Calculated properties

Task: estimate the HSE06-D3(BJ)//r2SCAN+rVV10 with a CCSD(T) cluster correction result for the reaction (O)2SiHCl* + H2O → (O)2SiH(OH)* + HCl (co-reactant's ligand exchange; following O-H* + SiHCl3 → O-SiHCl2* + HCl and then O-H* + O-SiHCl2* → (O)2SiHCl* + HCl; the grafted Si is bonded to two O of the surface) on amorphous SiO2 with 4.1 OH per nm² (1.45 nm² cell) (remark: r2SCAN+rVV10 missed its lab check on barriers; one patch of a glass that a learned potential made; the saddle may be that of another motion).
Answer: activation energy E_a measured from the adsorbed state 0.91 eV, E(TS) − E(separated reactants) 0.37 eV and reverse energy barrier from the product state before desorption 0.85 eV